crystal  symmetry  system  functional  remark  result
tetragonal TaAs(103) on hexagonal NbB2(10-11)  -  -  r2SCAN+rVV10  -  W_sep 1.84 J m⁻²; shortest distance across the interface 2.05 angstrom; work function difference (TaAs minus NbB2) 0.465 eV
F-43m AlSb(110) on P42/mnm NiF2(110)  -  -  r2SCAN+rVV10 with HSE06 band edges  -  VBM of AlSb relative to NiF2 3.78 eV; CBM of AlSb relative to NiF2 -0.655 eV
interface of Al0.125Ga0.875As0.4375P0.5625 with In0.1875Al0.125Ga0.6875As, strained to GaAs (001)  -  -  HSE06 + spin-orbit coupling  -  CBM of In0.1875Al0.125Ga0.6875As relative to Al0.125Ga0.875As0.4375P0.5625 -0.274 eV; VBM of Al0.125Ga0.875As0.4375P0.5625 relative to In0.1875Al0.125Ga0.6875As -0.246 eV; calculated band gap E_g of Al0.125Ga0.875As0.4375P0.5625 1.75 eV; calculated band gap E_g of In0.1875Al0.125Ga0.6875As 1.23 eV
Im-3m Li(100) on I4/mmm WSi2(001), fit 2  -  -  r2SCAN+rVV10  -  W_sep 2.14 J m⁻²; shortest distance across the interface 2.39 angstrom; work function difference (Li minus WSi2) -1.51 eV
HfNBr on GaGeTe  -  -  r2SCAN+rVV10 with HSE06 band edges  this method failed a lab check: barrier for holes  VBM of GaGeTe relative to HfNBr 1.74 eV
film of cubic Rb3AuO(110) on hexagonal GaN(11-20)  -  -  r2SCAN+rVV10 with HSE06 band edges  -  VBM of Rb3AuO relative to GaN 2.56 eV; CBM of Rb3AuO relative to GaN 0.336 eV
zinc cyanamide  #122  (110) slab  r²SCAN  -  surface formation energy 0.4 J m⁻²
film of cubic Ca3BiN(110) on tetragonal CuInSe2(110)  -  -  r2SCAN+rVV10 with HSE06 band edges  -  VBM of Ca3BiN relative to CuInSe2 0.852 eV; CBM of Ca3BiN relative to CuInSe2 0.819 eV
AlOCl/MoS2 van der Waals heterostructure  -  -  r2SCAN+rVV10 with HSE06 band edges  this method failed a lab check: barrier for holes  VBM of MoS2 relative to AlOCl 2.63 eV
W(110)–Mg-ended KMgF3(001) interface  -  -  r2SCAN+rVV10  this method failed a lab check: a work of adhesion's change between two substrates  W_sep 0.570 J m⁻²; min(W_sep, 2γ_metal) 0.571 J m⁻²; Young contact angle θ_Y 149 degrees
single-layer PdSe2 in contact with NbN(100)  -  -  r2SCAN+rVV10 with HSE06 band edges  the sheet didn't stay whole; this method failed a lab check: a barrier's change between two contacts, against spectra  E_c − E_F at the interface 0.766 eV; E_F − E_v at the interface 1.48 eV
Im-3m Ra(100) on I41/a CaMoO4(001)  -  -  r2SCAN+rVV10  this method failed a lab check: work of separation  W_sep 0.794 J m⁻²
Cu3Au(111)–LiNbO3(11−20) interface  -  -  r2SCAN+rVV10 with HSE06 band edges  -  E_c − E_F at the interface 0.875 eV
rhombohedral CaCO3(10-14) on monoclinic AsS2(100)  -  -  r2SCAN+rVV10  -  W_sep 0.278 J m⁻²; shortest distance across the interface 2.85 angstrom; interface dipole Δ 0.128 eV
interface of In0.5Al0.5As0.3125P0.6875 with In0.1875Al0.0625Ga0.75As, strained to GaAs (110)  -  -  HSE06 + spin-orbit coupling  -  CBM of In0.1875Al0.0625Ga0.75As relative to In0.5Al0.5As0.3125P0.6875 -0.201 eV; VBM of In0.5Al0.5As0.3125P0.6875 relative to In0.1875Al0.0625Ga0.75As -0.532 eV; calculated band gap E_g of In0.5Al0.5As0.3125P0.6875 1.88 eV; calculated band gap E_g of In0.1875Al0.0625Ga0.75As 1.15 eV
hexagonal Al5C3N(0001) on cubic SrTiO3(100)  -  -  r2SCAN+rVV10  -  W_sep 1.61 J m⁻²; shortest distance across the interface 1.91 angstrom; interface dipole Δ -0.148 eV
LaCuSb2 (lanthanum copper antimonide)  #129  -  r2SCAN+rVV10  -  compression modulus 73 GPa
InGaAs2(110) with a Sc overlayer  -  -  r²SCAN  -  interfacial energy σ -3.02 J m⁻²
TaNbO4 (tantalum niobium oxide)  #80  -  r2SCAN, harmonic  -  softest optical mode frequency at the Γ point (r2SCAN, negative for an unstable mode) 62 cm-1; max. phonon frequency at q = 0 (r2SCAN, without NAC) 777 cm-1; minimum r2SCAN phonon frequency at cell-doubling zone-boundary points (negative if imaginary) 52 cm-1; largest imaginary phonon frequency (r2SCAN, given as negative, 0 if none) 0 cm-1; maximum phonon frequency (r2SCAN) 778 cm-1; average phonon frequency (r2SCAN) 362 cm-1
Fm-3m NdTe(100) on Fm-3m Ir(111)  -  -  r2SCAN+rVV10  -  W_sep 2.69 J m⁻²; shortest distance across the interface 2.71 angstrom; work function difference (NdTe minus Ir) -2.68 eV
Eu1 O1 Sb2 Ti2  #123  -  r²SCAN  -  compression modulus 71 GPa
I4/mcm Mo5Ge3(110) on Fddd TiSi2(001), fit 3  -  -  r2SCAN+rVV10  -  W_sep 3.86 J m⁻²; shortest distance across the interface 2.43 angstrom; work function difference (Mo5Ge3 minus TiSi2) 1.02 eV
Fm-3m Al(110) on Ia-3 Gd2O3(110)  -  -  r2SCAN+rVV10  this method failed a lab check: work of separation  W_sep 1.67 J m⁻²
interface of Zn0.3125Cd0.6875Se with Cd0.1875Mg0.8125S0.4375Se0.5625, strained to InP (001)  -  -  HSE06 + spin-orbit coupling  -  CBM of Cd0.1875Mg0.8125S0.4375Se0.5625 relative to Zn0.3125Cd0.6875Se 0.826 eV; VBM of Zn0.3125Cd0.6875Se relative to Cd0.1875Mg0.8125S0.4375Se0.5625 0.869 eV; calculated band gap E_g of Zn0.3125Cd0.6875Se 1.56 eV; calculated band gap E_g of Cd0.1875Mg0.8125S0.4375Se0.5625 3.25 eV
film of orthorhombic Rb2PtS2(001) on tetragonal Cu2CdGeTe4(110)  -  -  r2SCAN+rVV10 with HSE06 band edges  -  VBM of Rb2PtS2 relative to Cu2CdGeTe4 0.0868 eV; CBM of Rb2PtS2 relative to Cu2CdGeTe4 1.97 eV
Ca2 F2 O2  #12  -  r2SCAN+rVV10  -  formation energy -3.3 eV atom⁻¹
cubic V3Sn(100) on cubic Au(110), lattice match 4  -  -  r2SCAN+rVV10  -  W_sep 3.29 J m⁻²; shortest distance across the interface 2.59 angstrom; work function difference (V3Sn minus Au) -1.35 eV
interface of In0.0625Al0.9375P with In0.375Ga0.625P, strained to Al0.5625Ga0.4375As (001)  -  -  HSE06 + spin-orbit coupling  -  CBM of In0.375Ga0.625P relative to In0.0625Al0.9375P 0.449 eV; VBM of In0.0625Al0.9375P relative to In0.375Ga0.625P -0.419 eV; calculated band gap E_g of In0.0625Al0.9375P 1.90 eV; calculated band gap E_g of In0.375Ga0.625P 1.93 eV
I-42d AgAlS2(101) on F-43m InP(110)  -  -  r2SCAN+rVV10 with HSE06 band edges  -  VBM of AgAlS2 relative to InP -0.573 eV; CBM of AgAlS2 relative to InP 1.24 eV
cubic TmTl(110) on cubic TaN(100)  -  -  r2SCAN+rVV10  -  W_sep 2.21 J m⁻²; shortest distance across the interface 2.30 angstrom; work function difference (TmTl minus TaN) 0.898 eV
interface of Ge with In0.0625Al0.25Ga0.6875As0.75P0.25, strained to Ge (110)  -  -  HSE06 + spin-orbit coupling  -  VBM of Ge relative to In0.0625Al0.25Ga0.6875As0.75P0.25 0.854 eV; calculated band gap E_g of Ge 0.716 eV; calculated band gap E_g of In0.0625Al0.25Ga0.6875As0.75P0.25 1.76 eV
P4/nmm InBi(001) on Aea2 Si2CN4(100)  -  -  r2SCAN+rVV10  this method failed a lab check: work of separation  W_sep 0.356 J m⁻²